According to r2SCAN, orthorhombic Co2RhNi2Al5 (space group Amm2, No. 38) (ε_biax = +1% in the (010) plane, all other strains zero) has a mean distance to the nearest neighbour of 2.481 Å, a shortest distance from Rh to its first shell of neighbours of 2.498 Å and a longest distance from Rh to its first shell of neighbours of 2.918 Å.
At the r2SCAN level, monoclinic Cs3RbRhO4 (space group Cm, No. 8) ([010]–[100] shear strain: +5.4%) shows a mean distance to the nearest neighbour of 2.353 Å, a shortest distance from Rh to its first shell of neighbours of 1.914 Å and a longest distance from Rh to its first shell of neighbours of 1.923 Å.
According to HSE06, tetragonal Rb4SnPb3Br12 (space group I4/m, No. 87) (same cell size and shape as Cs4SnPb3Br12) has a mean distance to the nearest neighbour of 3.134 Å and a mean distance from the Rb site to its 8 nearest neighbours of 3.897 Å.
At the r2SCAN level, trigonal Mn2FeCoNi2 (space group P3m1, No. 156) ([11-20]–[1-100] shear strain: +4.5%) shows a mean distance to the nearest neighbour of 2.412 Å, a shortest distance from Co to its first shell of neighbours of 2.374 Å and a longest distance from Co to its first shell of neighbours of 2.955 Å.
At the r2SCAN+rVV10 level, orthorhombic FeCoPCl (space group Pmm2, No. 25) (same cell size and shape as FeCoPBr) shows a mean distance to the nearest neighbour of 2.171 Å and a mean distance from the Cl site to its 4 nearest neighbours of 2.226 Å.
At the PBEsol level, trigonal Ca3Cu2Cd2P4 (space group P-3m1, No. 164) (same cell size and shape as Ca3Cu2Zn2P4) shows a mean distance to the nearest neighbour of 2.529 Å and a mean distance from the Cd site to its 4 nearest neighbours of 2.569 Å.
According to PBEsol, rhombohedral CdNbO3 (space group R-3m, No. 166) (same cell size and shape as CuNbO3) (remark: doubtful: a control may not isolate what it is meant to, or may not be quite as described) has a mean distance to the nearest neighbour of 2.018 Å and a mean distance from the Cd site to its 3 nearest neighbours of 2.448 Å.
At the r2SCAN level, tetragonal ZrRh8 (space group I4/mmm, No. 139) (remark: doubtful) shows a mean distance to the nearest neighbour of 2.704 Å, a lattice constant a of 8.223 Å and a mean distance from the Rh site to its 12 nearest neighbours of 2.734 Å.
At the r2SCAN level, CoNi3Al4 (space group Pmmm) (+2% biaxial strain in the (100) plane, other dimensions held) shows a mean distance to the nearest neighbour of 2.491 Å, a shortest distance from Al to its first shell of neighbours of 2.484 Å and a longest distance from Al to its first shell of neighbours of 2.525 Å.
According to r2SCAN, alpha-WB (space group I4_1/amd, No. 141) (+4.5% strain along the [100] axis, no transverse cell relaxation) has a mean distance to the nearest neighbour of 2.138 Å, a shortest distance from W to its first shell of neighbours of 2.346 Å and a longest distance from W to its first shell of neighbours of 2.485 Å.
According to r2SCAN, orthorhombic Ru6Pt6CuNi3 (space group Fmm2, No. 42) (same cell size and shape as Ru6Co6CuNi3) has a mean distance to the nearest neighbour of 2.523 Å and a mean distance from the Pt site to its 12 nearest neighbours of 2.576 Å.
According to r2SCAN, MgZrPt4Ga2 (space group Amm2) (+3% biaxial strain in the (001) plane, other dimensions held) has a mean distance to the nearest neighbour of 2.666 Å, a shortest distance from Zr to its first shell of neighbours of 2.896 Å and a longest distance from Zr to its first shell of neighbours of 2.976 Å.
According to PBEsol, orthorhombic Mn3Co2PtNi2 (space group Fmm2, No. 42) (ε_biax = +2.4% in the (001) plane, all other strains zero) (remark: doubtful) has a mean distance to the nearest neighbour of 2.514 Å, a shortest distance from Pt to its first shell of neighbours of 2.557 Å and a longest distance from Pt to its first shell of neighbours of 2.594 Å.
According to r2SCAN, tetragonal In2AlSb3 (space group I4/mmm, No. 139) (+3% strain along the [110] axis, no transverse cell relaxation) has a mean distance to the nearest neighbour of 2.922 Å, a shortest distance from In to its first shell of neighbours of 2.992 Å and a longest distance from In to its first shell of neighbours of 3.085 Å.
At the r2SCAN level, NbV5 (space group P-3m1) (+2% uniaxial strain along [0001], other dimensions held) shows a mean distance to the nearest neighbour of 2.594 Å, a shortest distance from Nb to its first shell of neighbours of 2.660 Å and a longest distance from Nb to its first shell of neighbours of 2.686 Å.
At the PBEsol level, orthorhombic USSe (space group Pnma, No. 62) (+1.5% strain along the [100] axis, no transverse cell relaxation) shows a mean distance to the nearest neighbour of 2.792 Å, a shortest distance from Se to its first shell of neighbours of 2.996 Å and a longest distance from Se to its first shell of neighbours of 3.576 Å.
According to r2SCAN+D3(BJ), Ge2H2Cl4 (space group P21/c) (on the lattice of Si2H2Cl4) has a mean distance to the nearest neighbour of 1.833 Å and a mean distance from the Ge site to its first shell of neighbours of 1.516 Å.
At the PBEsol level, hexagonal YB2 (space group P6/mmm, No. 191) (same cell size and shape as NpB2) shows a mean distance to the nearest neighbour of 2.041 Å and a mean distance from the Y site to its 12 nearest neighbours of 2.637 Å.
According to r2SCAN, NbIr2Al5 (space group I4/mmm) (on the lattice of NbNi2Al5) has a mean distance to the nearest neighbour of 2.549 Å and a mean distance from the Ir site to its 12 nearest neighbours of 2.615 Å.
At the r2SCAN level, La3Ni2Sn7 (space group Cmmm) (-2.4% uniaxial strain along [010], other dimensions held) shows a mean distance to the nearest neighbour of 2.778 Å, a shortest distance from La to its first shell of neighbours of 3.273 Å and a longest distance from La to its first shell of neighbours of 3.624 Å.
According to r2SCAN, trigonal YSc2Se3 (space group P-3m1, No. 164) (same cell size and shape as YSc2S3) has a mean distance to the nearest neighbour of 2.641 Å and a mean distance from the Se site to its 6 nearest neighbours of 2.663 Å.
At the r2SCAN level, orthorhombic Bi3NbO7 (space group C222_1, No. 20) (ε_biax = +2.4% in the (010) plane, all other strains zero) shows a mean distance to the nearest neighbour of 2.141 Å, a shortest distance from O to its first shell of neighbours of 1.907 Å and a longest distance from O to its first shell of neighbours of 2.513 Å.
At the r2SCAN+D3(BJ) level, C8H5ClN4 (space group P-1) (+1% biaxial strain in the (001) plane, other dimensions held) shows a mean distance to the nearest neighbour of 1.219 Å, a shortest distance from C to its first shell of neighbours of 1.081 Å and a longest distance from C to its first shell of neighbours of 1.472 Å.
According to r2SCAN, tetragonal V5Cu (space group P4/mmm, No. 123) (same cell size and shape as Nb5Cu) has a mean distance to the nearest neighbour of 2.753 Å and a mean distance from the V site to its 14 nearest neighbours of 2.982 Å.